Simulation summary

Al1 C1 O4 (P-3) by r²SCAN+rVV10 (remark: the magnetic order is undecided) => total magnetic moment per atom 0.08 μB/atom
Cd1 Hg3 O4 (R-3m) by r²SCAN+rVV10 => total magnetic moment per atom 0.00 μB/atom
Au2 O5 Pt1 (Pmma) by r2SCAN (remark: the magnetic order is undecided) => total magnetic moment per atom 0.04 μB/atom
Bi4 Pd3 Rh2 (C2/m) by r²SCAN+rVV10 => total magnetic moment per atom 0.00 μB/atom
V6InSb (Pm-3) by r2SCAN => total magnetic moment per atom 0.00 μB/atom
Cr2 Ni1 Rb2 Te4 (Fmmm) by r²SCAN+rVV10 => total magnetic moment per atom 0.00 μB/atom
Al2 S5 Sr1 Zn1 (Pna2_1) by r2SCAN => total magnetic moment per atom 0.00 μB/atom
CuAl2O4 (I41/amd) by HSE06 => total magnetic moment per atom 0.00 μB/atom
Co5 Fe2 Ga1 (P4/mmm) by r2SCAN => total magnetic moment per atom 1.83 μB/atom
ZrTaV2Se6 (P63) by r²SCAN+rVV10 => total magnetic moment per atom 0.01 μB/atom
Hg4 O4 Si1 (P-42_1c) by r²SCAN+rVV10 => total magnetic moment per atom 0.00 μB/atom
La1 O6 V3 (P2_1/c) by r²SCAN+U => total magnetic moment per atom 0.00 μB/atom
F3 Na2 O8 P1 S1 V2 (P4_2/m) by r²SCAN+U => total magnetic moment per atom 0.00 μB/atom
diindium monoxide (P-3m1) by r²SCAN+U => total magnetic moment per atom 0.00 μB/atom
Cr1 I1 Se1 (P3m1) by r²SCAN+rVV10 (remark: the magnetic order is undecided) => total magnetic moment per atom 1.00 μB/atom
Cu1 Rh1 Sr1 (Imma) by r2SCAN => total magnetic moment per atom 0.00 μB/atom
Fe2 Mg8 O11 (P-3m1) by r2SCAN => total magnetic moment per atom 0.00 μB/atom
Ga2 Mn1 Rh1 (P4/mmm) by r2SCAN => total magnetic moment per atom 0.70 μB/atom
C3 Ta2 W1 (P-3m1) by r2SCAN => total magnetic moment per atom 0.00 μB/atom
CuMnInO4 (P2/m) by r²SCAN+U => total magnetic moment per atom 0.00 μB/atom
Be1 C2 Ca1 O6 (C2/c) by r2SCAN => total magnetic moment per atom 0.00 μB/atom
Ag3 B3 Hf2 (Imm2) by r2SCAN => total magnetic moment per atom 0.00 μB/atom
wurtzite beryllium monoxide (P6_3mc) by r2SCAN => total magnetic moment per atom 0.00 μB/atom
Cu8 Ir1 Mn3 Te2 (R-3m) by r2SCAN (remark: the magnetic order is undecided) => total magnetic moment per atom 0.28 μB/atom
GaIrWO6 (P42nm) by r²SCANh => total magnetic moment per atom 0.00 μB/atom
rock-salt SnSb (Fm-3m) by r²SCAN+rVV10 => total magnetic moment per atom 0.00 μB/atom
O1 Se1 V1 (C2/m) by r²SCAN+rVV10 => total magnetic moment per atom 0.00 μB/atom
Hf1 O5 Sn1 Zr1 (Pnma) by r²SCAN+rVV10 => total magnetic moment per atom 0.00 μB/atom
Al2 In1 O6 Ti1 (Pnnm) by r²SCAN+U => total magnetic moment per atom 0.00 μB/atom
CsBiMoSe5 (P4/nmm) by r2SCAN => total magnetic moment per atom 0.00 μB/atom
C3 Cr4 Nb2 (Pnma) by r2SCAN => total magnetic moment per atom 0.00 μB/atom
NaTaWN4 (P-1) by r2SCAN => total magnetic moment per atom 0.00 μB/atom